DFT results

4H-carborundum, B–vacancy complex (B_C–Vac_Si), at the h site of Si and the k site of C, spin moment 0 μB in charge state +3 and 1 μB in charge state +2 by DD-r²SCAN (remark: it has rearranged away from the named sites; the spin is unsure; may be a broken-symmetry spin state; one charge is never the lowest (negative U); such values missed their lab check) => emission FWHM at 0 K for electron capture in charge state +3 0.33 eV
anatase TiO2 (I41/amd) with Sb on 3.12% of the Ti sites (9.1×10²⁰ cm⁻³), periodic array of neutral dopants, at the undoped r2SCAN lattice, no spin-orbit coupling by TASK on r²SCAN geometries (remark: the same calculation in HSE06 missed its lab check) => calculated dopant-induced band-gap change ΔEg between host-derived band edges 0.124 eV
the reaction SiH3N(CH3)2* → SiH2N(CH3)2* + H* on Si-terminated CoSi2(111) precovered with 6.3 CH2CHCH2 per nm², 1.12 nm² cell by RPBE//rev-vdW-DF2 (remark: the surface itself rearranges; the search may have missed a lower arrangement of the layer; no saddle, and the path may rise further) => apparent barrier along the proposed path, referenced to the gas-phase reactant 2.81 eV
hydrogenated amorphous silicon carbide (SiC:H) with 42% H (modelled as Si40C44H60), reaction Si-Si + H2S → Si-SH + H-Si of one molecule with one Si-Si bond, at one 2.39 Å bond picked as typical, with the attacked Si bonded to 1 H, 2 C and 1 Si, and the leaving Si to 2 C and 2 Si at angles of 95°, 115° and 130° to the bond by rev-vdW-DF2 on r²SCAN+rVV10 geometries (remark: not checked against measurements; the glass is a bond-switching model) => insertion energy of the intact molecule from the gas phase to a site beside the bond in the empty glass 0.35 eV
polar orthorhombic (Pca21) HfO₂ with Be on 3.12% of the cation sites and compensating vacancies on 1.56% of the O sites, biaxially strained (+2%) (111) film, single Hf₃₁BeO₆₃ SQS, coherent polarization reversal, O-crossing path through Pbcm (cation planes traversed) by r²SCAN+rVV10 => V‡ per cation site 33.23 Å³, calculated band-gap energy (at the transition state) 3.8 eV
non-crystalline Y₂Si₂O₇, one H2 molecule, at one cell's bottleneck, in a ring of 3 Y and 3 O atoms, centred 1.86 Å from the nearest atom of the undisturbed glass, closest contact H to O 1.86 Å by transition-state theory on r²SCAN+rVV10 (remark: not checked against measurements; a learned potential made the glass; bonds of the glass change; a lower path may be missing; uncertain by an order of magnitude or more; a real film may be far more permeable) => log10 of that cell's dilute-gas permeability in mol/(m s Pa) at 25 °C -40.5, log10 of that cell's dilute-gas permeability in mol/(m s Pa) at 200 °C -30.7, log10 of that cell's dilute-gas permeability in mol/(m s Pa) at 400 °C -25.7, log10 of that cell's dilute-gas permeability in mol/(m s Pa) at 900 °C -20.6
β-Si₃N₄(0001) with 6.0 NH₂/nm² and 6.0 NH/nm², band of the antisymmetric Si-N stretch of NH2 bonded to two Si (one mode per cell) at the reacting site after the step N-H* + MoCl5 → N-MoCl4* + HCl, 1.5 nm² per periodic cell by rev-vdW-DF2 (remark: such values missed their lab check in r2SCAN+rVV10; other bonds also changed, which the equation doesn't show; the product may have lower forms; less sure, as it couples to atoms that were held) => harmonic frequency 701 1/cm
amorphous mixed oxide of indium, gallium and zinc in the atomic proportions 3:2:1, O atom (bonded to 2 In, 1 Ga and 1 Zn; 3.18 Å from the defect) at an O vacancy with one H 6.8 Å away (charge +1; as H on metal; the missing O was bonded to 2 In, 1 Ga and 1 Zn; the metals nearest to the vacant site are Zn at 1.9 Å, In at 1.9 Å, Ga at 2.3 Å, In at 2.5 Å and In at 3.4 Å) by r²SCAN (remark: not checked against measurements; a learned potential made the glass; includes a lasting rearrangement of the glass; without the cell's charged background, about 0.2 eV higher per unit of positive charge; with the core hole its sign may differ) => O 1s BE shift (initial state only) vs. mean O BE of the defect-free film -0.03 eV, defect-induced initial-state shift in the O 1s binding energy of the same atom -0.02 eV
α-quartz germanium oxide [P3₁21, No. 152], interstitial Pt atom, atoms exchanged with reservoirs of the pure elements by r²SCAN with HSE06 band edges (remark: a lower state may be missing; an unsure finite-size correction; not checked against measurements) => ΔHf (EF = E_VBM + Eg/2) 3.18 eV, energetically most favorable charge state, Fermi level halfway between VBM and CBM 2 e
Mo substituting for Ni at the Σ5 (310)[001] symmetric tilt grain boundary in NiAl with the CsCl structure, A = 0.78 nm² per solute by r²SCAN (remark: not checked against measurements; the host has moments that may be an artifact) => solute segregation energy to the free surface of NiAl, substitutional bulk reference, no migration to another surface site after cleavage (negative favours segregation) 0.10 eV
HfZrO₄ (hafnium zirconate) [Pc, No. 7], F–Y complex (F_O–Y_Zr), polar orthorhombic phase, Hf and Zr in alternate (001) planes, charge -1, spin 1/2, on the O site with 1 Hf and 2 Zr at a mean 2.11 Å, about C1 symmetry, nucleus: Hf with 7 O at 2.06 to 2.23 Å, 3.39 Å from the atom with the most spin by DD-PBE0 on HSE06 geometries (remark: this charge is never the stable one) => site spin magnetisation (Voronoi-cell integration) 0.020 electrons
bare Cu(100), ordered monolayer of the thiol C11H22S (R-SH → RS* + ½ H2, R = undec-10-enyl), 4.51 molecules per nm², 2 per cell by BEEF-vdW on rev-vdW-DF2 geometries (remark: not checked against measurements; without the metal adatoms that real thiolates bind) => grafting energy per molecule from the vapour onto the ungrafted surface (favourable when negative) -1.73 eV
non-crystalline Ga-Zn oxide of metal composition Ga:Zn = 1:2, O atom (bonded to 1 Ga and 3 Zn; 2.93 Å from the defect) at an O vacancy (charge +2; the missing O was bonded to 2 Ga and 2 Zn; nearest metals Zn at 2.1 Å, Ga at 2.2 Å, Ga at 2.5 Å, Zn at 2.6 Å and Zn at 3.1 Å) by r²SCAN (remark: such values missed their lab check; a learned potential made the glass; includes a lasting rearrangement of the glass) => ¹⁷O quadrupole coupling C_Q (eQV_zz/h) -2.87 MHz, quadrupole asymmetry parameter η 0.42
clean C54-TiSi₂(001), Cl atom (bonded to Mo) of intact adsorbed MoCl5, 0.64 nm⁻² coverage by r²SCAN on r²SCAN+rVV10 geometries (remark: the thin slab distorts; the surface is metastable, as it has a lower form; at best metastable, as a reacted form is lower; a charge-transfer final state, so the main line may lie higher) => Bader atomic charge q(Cl) in the core-hole final state, hole charge counted 0.02 e, gain in QTAIM electron population of the adsorbate due to the core hole (exaggerates the charge transfer) 0.78
the transition state of the gas-phase protolysis RuCl2(CO)3 + HI → RuClI(CO)3 + HCl, singlet path by ωB97X-D3(BJ) => forming H–Cl bond length 1.98 Å, Mayer bond order between the bond-forming H and Cl atoms 0.16
α-PbO₂-type polymorph of TiO₂ with 1 Zn-for-Ti and 2 F-for-O substitutions in 16 f.u., minimum-energy configuration among those examined, at zero applied stress by PBEsol (remark: the same calculation in r2SCAN+rVV10 missed its lab check; these methods wrongly put other TiO2 phases below rutile; the α-PbO2-type cell's phonons weren't tested) => energy relative to rutile -8.5 meV per formula unit
amorphous mixed oxide of indium, gallium and zinc in the atomic proportions 4:1:1, O atom (bonded to 2 In and 1 Ga; 3.36 Å from the defect) at an O vacancy (charge 0; the missing O was bonded to 2 In, 1 Ga and 1 Zn; nearest metals Zn at 1.7 Å, Ga at 2.0 Å, In at 2.4 Å, In at 2.6 Å and Ga at 3.2 Å) by HSE06 on r²SCAN geometries (remark: such values missed their lab check; a learned potential made the glass) => ¹⁷O quadrupole coupling C_Q (eQV_zz/h) 6.29 MHz
SiH₄* → SiH₃* + H* on Cl-precovered, Si-terminated tetragonal MoSi₂(112) (8.1 Cl/nm²), slab cell with a surface area of 1.24 nm² by harmonic transition-state theory on RPBE//rev-vdW-DF2 (remark: the surface itself rearranges; the layer has a lower arrangement that the search missed; the layer rearranges into a higher form than its reference, and a lower one may exist; may include a further rebuilding of the surface; a lower path, on which other bonds change too, may exist; the reactant is unbound in this method, so this means little) => log10 kf(200 °C) in s⁻¹ -8.5, log10 kf(300 °C) in s⁻¹ -5.1, log10 kf(400 °C) in s⁻¹ -2.8
non-crystalline InGaZnO₄, reaction Ga-O + NH3 → Ga-NH2 + H-O of one molecule with one Ga-O bond, at a 1.84 Å Ga–O bond taken as representative, attacked Ga coordinated to 4 O, leaving O to 2 Ga and 1 Zn at angles of 111° and 113° to the bond, IS with the molecule adjacent by r²SCAN+rVV10 (remark: a learned potential made the glass; other bonds change too) => net atomic charge on the attacked Ga (Bader) 1.88 e, leaving O Bader charge -1.28 e, Bader charge of the nitrogen from the molecule -1.38 e, AIM charge on the hydrogen atom being transferred 0.52 e
cleavage of the Zr-O bond in ZrF₃-OSi(OH)₃ (a model cluster for Zr silicate) by aqueous HCl, via initial addition of the incoming ligand to the metal, 1 M etchant as a preformed complex, 3 added explicit waters by ωB97M-V/SMD//B3LYP-D4 (remark: this method missed its lab check; includes the metal's uptake of water; the metal may hold too few waters; forms with a further bridge, which can be much lower, were left out) => ΔGRC relative to isolated reactants (T = 25 °C) -70.6 kJ mol⁻¹, Gibbs free energy of the first transition state (Zr-Cl bond formation) relative to the separated reactants at 25 °C -31.5 kJ mol⁻¹, free energy of intermediate 1 (bond not yet cleaved, new ligand other than water bound to the metal) at 25 °C with respect to the separated reactants -59.0 kJ mol⁻¹, ΔG of the second intermediate vs. separated reactants (bond intact, new ligand other than H2O on the metal, 25 °C) -68.4 kJ mol⁻¹, free energy of the third transition state (Zr-O bond breaking) with respect to the isolated reactants at 25 °C -54.1 kJ mol⁻¹, ΔG(separated reactants → product complex) at 25 °C -70.5 kJ mol⁻¹
conversion of 2 gaseous RuH₂(PF₃)₄, 3 gaseous SiCl₄ and 4 gaseous H₂ into solid Ru₂Si₃, 8 gaseous PF₃ and 12 gaseous HCl by ωB97M-V with measured sublimation enthalpies and rev-vdW-DF2's formation energy of the solid (remark: this method missed its lab check) => heat of reaction at 298 K (ΔH) 9.97 eV
Ni solute at the bcc Mo Σ13 (431)[1̄11] STGB, on Mo sites, solute coverage 3.95 atoms/nm² by PBEsol + Landauer transport (remark: the same calculation in r2SCAN missed its lab check on pure metals' clean boundaries; may not be converged) => ΔγGB (specific resistance change from the clean GB) 0.047 fΩ m², specific resistance (resistance × area) 0.818 fΩ m², mean electron reflectance 50.1 %, ballistic Landauer conductance per unit area 0.6118 ×10¹⁵ S/m²
interstitially incorporated W in amorphous HfAl₂O₅, q = +2, average of the lowest-energy sites of the cells by r²SCAN (remark: this method missed its lab check; a learned potential made the glass) => shortest W–X distance (X = any atom) 2.02 Å
monoclinic HfO2 [P21/c], C on O's site next to La on Hf's site, on the O site with 4 Hf neighbours at a mean 2.20 Å, net spin 1 μB at charge 0 and 0 μB at charge -1 by r²SCAN => mass-weighted structural difference ΔQ = (Σ mi ΔR_i²)^½ between charge states 0 and -1 2.79 amu^½ Å, peak atomic displacement for the 0/-1 charge-state pair 0.14 Å